Within the study of doping limits (r2SCAN, against HSE06's band edges), cubic zirconium gallium oxide (Zr6Ga2O) [Fm-3m] is found to have an n-type pinning energy below the CBM of -0.57 eV and a VBM-referenced Fermi energy at the hole-doping limit of 0.00 eV.
Within DFT-HSE06, Ga2SbP [I-42d] is found to have a computed electronic band gap of 1.60 eV.
Within r2SCAN+rVV10, rhombohedral Cs3Au3Bi2 intermetallic [R-3m] is found to have a density ρ of 7.95 g/cm³, a decomposition energy (negative if stable) of -19 meV/atom and a cohesive energy (E_coh) of 2.81 eV per atom.
The (11-20) surface of rhombohedral ZnInAsSe [R3m] was studied in band alignment in G0W0 (on r2SCAN's bands), where its IP (G0W0) equals 5.82 eV, its electron affinity χ at the G_0W_0 level equals 4.66 eV, its G0W0 driving force for photocatalytic hydrogen evolution at pH 7 equals -0.64 eV, its OER overpotential χ(O₂) supplied by the G₀W₀ valence band edge at pH 7 equals 0.57 eV and its limiting driving force for water splitting at pH 7 on the most stable surface (G0W0) equals -0.64 eV.
Within DFT-HSE06, orthorhombic rubidium silver vanadium selenide (Rb2AgVSe4) [Fddd] is found to have a computed electronic band gap of 1.97 eV.
orthorhombic LiRh3 intermetallic [Imm2] was studied in DFT-r2SCAN, where its density ρ equals 9.90 g/cm³, its decomposition energy (negative if stable) equals -35 meV/atom, its cohesive energy (E_coh) equals 4.60 eV per atom and its total density of states (TDOS) at EF equals 0.80 per eV per atom.
The (110) surface of HgGaAlO4 [Imma] was studied in DFT-r2SCAN, where its E_ads (NH3, metal/metalloid ion site) equals -0.89 eV.
Sc7NbW12O48 [P1] was studied in DFT-HSE06, where its computed electronic band gap equals 1.12 eV.